DFT results

crystal; symmetry; theory; remark; result; lab value
Gd2UHfN4; R3m; r2SCAN; -; mean atomic volume 14 Å^3/atom; -
Cs2FeCuH6; P-3m1; a test of r2SCAN's magnetic order (no splitting calculated); -; HSE06-calculated average altermagnetic (AM) splitting of opposite-spin bands 0.000 eV; -
Suzuki-phase Na6FeCl8; -; r2SCAN+U; -; "current spin polarization P (maximized over direction) 0.0 %; largest altermagnetic splitting between spin-up and spin-down bands 0.00 eV; mean altermagnetic spin-splitting energy ⟨ΔE⟩ 0.000 eV"; -
GdRh2S; P4mm; r2SCAN; -; bulk modulus K 127 GPa; -
LaFeO4; Cmc21; r2SCAN+U; the magnetic order is undecided; net magnetic moment μ 0.6 μ_B/atom; -
KAuTe; P-6m2; r2SCAN; -; formation energy per atom -0.8 eV per atom; -
Mn2Hf3O8; C2/m; PBE; -; mean atomic volume 14 Å^3/atom; -
UCuAs2; P4/nmm; r2SCAN; -; "density 9.76 g cm⁻³; E_compound − E_competing phases -43 meV per atom; E_coh per atom 4.48 eV per atom; total density of states (TDOS) at EF 0.42 per eV per atom"; density 10.04 g/cm³ (tetragonal)